YMnPdSi2 (I-4m2) by HSE06 hybrid DFT → calculated band gap 0.00 eV